formula; symmetry; system; theory; result
CaInNSr₂; P4/mmm; -; PBEsol; "ρλ figure of merit for basal-plane transport 23.77 10⁻¹⁶ Ω m²; c-axis resistivity–mean free path product 15.13 10⁻¹⁶ Ω m²; isotropic Poisson ratio (VRH) 0.230; v_L (polycrystal) 4.406 km/s; transverse elastic wave velocity in the polycrystal 2.610 km/s; θ_D from the mean sound velocity 287.8 K"
AuScZnZr; P4mm; -; r²SCAN; "ρλ figure of merit for basal-plane transport 12.27 10⁻¹⁶ Ω m²; c-axis resistivity–mean free path product 15.81 10⁻¹⁶ Ω m²"
Ir₃LaRh₂; P6/mmm; -; PBEsol; "ρλ figure of merit for basal-plane transport 8.725 10⁻¹⁶ Ω m²; c-axis resistivity–mean free path product 6.521 10⁻¹⁶ Ω m²; isotropic Poisson ratio (VRH) 0.315; v_L (polycrystal) 4.919 km/s; transverse elastic wave velocity in the polycrystal 2.557 km/s; θ_D from the mean sound velocity 330.0 K"
CuLa₃; P4/mmm; -; PBEsol; "ρλ figure of merit for basal-plane transport 9.914 10⁻¹⁶ Ω m²; c-axis resistivity–mean free path product 14.35 10⁻¹⁶ Ω m²"
CaPPt₃; P4mm; -; PBEsol; "ρλ figure of merit for basal-plane transport 16.39 10⁻¹⁶ Ω m²; c-axis resistivity–mean free path product 8.627 10⁻¹⁶ Ω m²; isotropic Poisson ratio (VRH) 0.324; v_L (polycrystal) 4.422 km/s; transverse elastic wave velocity in the polycrystal 2.255 km/s; θ_D from the mean sound velocity 291.6 K"
HfMoRhTa; P4mm; -; PBEsol; "ρλ figure of merit for basal-plane transport 15.13 10⁻¹⁶ Ω m²; c-axis resistivity–mean free path product 38.09 10⁻¹⁶ Ω m²; isotropic Poisson ratio (VRH) 0.345; v_L (polycrystal) 4.744 km/s; transverse elastic wave velocity in the polycrystal 2.310 km/s; θ_D from the mean sound velocity 303.0 K"
AgBaN₂; P4/mmm; -; r²SCAN; "ρλ figure of merit for basal-plane transport 10.08 10⁻¹⁶ Ω m²; c-axis resistivity–mean free path product 17.97 10⁻¹⁶ Ω m²"
AuLaYZn; P4mm; -; r²SCAN; "ρλ figure of merit for basal-plane transport 12.69 10⁻¹⁶ Ω m²; c-axis resistivity–mean free path product 25.67 10⁻¹⁶ Ω m²"
BaLuTe₂; P4/mmm; in the unit cell of BaLaTe₂; r²SCAN; "ρλ figure of merit for basal-plane transport 20.95 10⁻¹⁶ Ω m²; c-axis resistivity–mean free path product 23.43 10⁻¹⁶ Ω m²"
Mo₂Rh; I4/mmm; -; vdW-DF2; "ρλ figure of merit for basal-plane transport 9.028 10⁻¹⁶ Ω m²; c-axis resistivity–mean free path product 12.69 10⁻¹⁶ Ω m²"
HfTi₂; P6/mmm; in the unit cell of HfZr₂; r²SCAN; "ρλ figure of merit for basal-plane transport 38.41 10⁻¹⁶ Ω m²; c-axis resistivity–mean free path product 52.73 10⁻¹⁶ Ω m²"
HfIn₃Zr₂; P4/mmm; -; PBEsol; "ρλ figure of merit for basal-plane transport 9.757 10⁻¹⁶ Ω m²; c-axis resistivity–mean free path product 19.19 10⁻¹⁶ Ω m²; isotropic Poisson ratio (VRH) 0.274; v_L (polycrystal) 4.417 km/s; transverse elastic wave velocity in the polycrystal 2.465 km/s; θ_D from the mean sound velocity 295.7 K"
Hf₂InMo; P4/mmm; -; r²SCAN; "ρλ figure of merit for basal-plane transport 15.16 10⁻¹⁶ Ω m²; c-axis resistivity–mean free path product 19.36 10⁻¹⁶ Ω m²"
Ge₂ScZr₃; P4̄m2; -; PBEsol; "ρλ figure of merit for basal-plane transport 11.71 10⁻¹⁶ Ω m²; c-axis resistivity–mean free path product 24.42 10⁻¹⁶ Ω m²; isotropic Poisson ratio (VRH) 0.273; v_L (polycrystal) 5.471 km/s; transverse elastic wave velocity in the polycrystal 3.057 km/s; θ_D from the mean sound velocity 376.8 K"
AuGe; P63/mmc; -; PBEsol; "ρλ figure of merit for basal-plane transport 9.518 10⁻¹⁶ Ω m²; c-axis resistivity–mean free path product 10.79 10⁻¹⁶ Ω m²"
C₂NbSi; R3m; -; r²SCAN; "ρλ figure of merit for basal-plane transport 15.35 10⁻¹⁶ Ω m²; c-axis resistivity–mean free path product 13.08 10⁻¹⁶ Ω m²"
LaYAl2In2; P-3m1; -; r²SCAN; "ρλ figure of merit for basal-plane transport 21.37 10⁻¹⁶ Ω m²; c-axis resistivity–mean free path product 13.65 10⁻¹⁶ Ω m²; isotropic Poisson ratio (VRH) 0.221; v_L (polycrystal) 4.676 km/s; transverse elastic wave velocity in the polycrystal 2.797 km/s; θ_D from the mean sound velocity 316.6 K"
AgWZr; P4/nmm; -; PBEsol; "ρλ figure of merit for basal-plane transport 12.18 10⁻¹⁶ Ω m²; c-axis resistivity–mean free path product 15.10 10⁻¹⁶ Ω m²; isotropic Poisson ratio (VRH) 0.363; v_L (polycrystal) 4.373 km/s; transverse elastic wave velocity in the polycrystal 2.029 km/s; θ_D from the mean sound velocity 260.4 K"
C₂Zr₃; P3̄m1; -; PBEsol; "ρλ figure of merit for basal-plane transport 13.91 10⁻¹⁶ Ω m²; c-axis resistivity–mean free path product 35.31 10⁻¹⁶ Ω m²; isotropic Poisson ratio (VRH) 0.312; v_L (polycrystal) 6.034 km/s; transverse elastic wave velocity in the polycrystal 3.154 km/s; θ_D from the mean sound velocity 423.3 K"
AlPtTa; I4mm; -; SOGGA; "ρλ figure of merit for basal-plane transport 17.83 10⁻¹⁶ Ω m²; c-axis resistivity–mean free path product 30.34 10⁻¹⁶ Ω m²"
AuCu₂Sn; I4̄m2; -; PBEsol; "ρλ figure of merit for basal-plane transport 10.23 10⁻¹⁶ Ω m²; c-axis resistivity–mean free path product 11.30 10⁻¹⁶ Ω m²; isotropic Poisson ratio (VRH) 0.418; v_L (polycrystal) 3.655 km/s; transverse elastic wave velocity in the polycrystal 1.369 km/s; θ_D from the mean sound velocity 185.9 K"
Cu; -; [001] axis strained uniaxially by +2%; AM05; "ρλ figure of merit for basal-plane transport 6.559 10⁻¹⁶ Ω m²; c-axis resistivity–mean free path product 6.483 10⁻¹⁶ Ω m²; strain-induced change in total energy 0.963 meV/atom; uniaxial normal stress (compression negative) 1.657 GPa"
SnZr₂; I4/mcm; -; PBEsol; "ρλ figure of merit for basal-plane transport 28.82 10⁻¹⁶ Ω m²; c-axis resistivity–mean free path product 15.05 10⁻¹⁶ Ω m²; isotropic Poisson ratio (VRH) 0.238; v_L (polycrystal) 5.250 km/s; transverse elastic wave velocity in the polycrystal 3.079 km/s; θ_D from the mean sound velocity 361.7 K"
Sr2ZnAl; R3m; -; PBEsol; "ρλ figure of merit for basal-plane transport 15.34 10⁻¹⁶ Ω m²; c-axis resistivity–mean free path product 18.05 10⁻¹⁶ Ω m²; isotropic Poisson ratio (VRH) 0.280; v_L (polycrystal) 3.240 km/s; transverse elastic wave velocity in the polycrystal 1.792 km/s; θ_D from the mean sound velocity 182.7 K"
ZrPdAg; P4/nmm; -; PBEsol; "ρλ figure of merit for basal-plane transport 12.44 10⁻¹⁶ Ω m²; c-axis resistivity–mean free path product 19.67 10⁻¹⁶ Ω m²; isotropic Poisson ratio (VRH) 0.350"
LuPPt; P6̄m2; -; PBEsol; "ρλ figure of merit for basal-plane transport 18.04 10⁻¹⁶ Ω m²; c-axis resistivity–mean free path product 12.41 10⁻¹⁶ Ω m²"
ZrAuAl2; P4/mmm; on the lattice of ZrAuGa2; r²SCAN; "ρλ figure of merit for basal-plane transport 14.29 10⁻¹⁶ Ω m²; c-axis resistivity–mean free path product 11.18 10⁻¹⁶ Ω m²"
AsLuScTe; R3m; -; r²SCAN; "ρλ figure of merit for basal-plane transport 16.96 10⁻¹⁶ Ω m²; c-axis resistivity–mean free path product 66.56 10⁻¹⁶ Ω m²"
GeHf; P6₃/mmc; starting model isostructural with NiAs; PBEsol; "ρλ figure of merit for basal-plane transport 24.16 10⁻¹⁶ Ω m²; c-axis resistivity–mean free path product 19.98 10⁻¹⁶ Ω m²; total energy with respect to the Fm3̄m structure 122.1 meV/atom"
LaPdTe; P-6m2; -; r²SCAN; "ρλ figure of merit for basal-plane transport 25.15 10⁻¹⁶ Ω m²; c-axis resistivity–mean free path product 9.804 10⁻¹⁶ Ω m²"
Na; Im-3m; -0.75% biaxial strain in the (111) plane; rVV10; "ρλ figure of merit for basal-plane transport 13.45 10⁻¹⁶ Ω m²; c-axis resistivity–mean free path product 13.47 10⁻¹⁶ Ω m²; average in-plane stress (σ_xx + σ_yy)/2 (tensile > 0) -0.101 GPa"
HfTiZrSn; P4mm; on the lattice of HfTiNbSn; r²SCAN; "ρλ figure of merit for basal-plane transport 9.186 10⁻¹⁶ Ω m²; c-axis resistivity–mean free path product 18.96 10⁻¹⁶ Ω m²"